Calculated properties

r2SCAN+rVV10 run on GeTeS (P-3m1, No. 164) finished: ΔEf = -0.01 eV atom⁻¹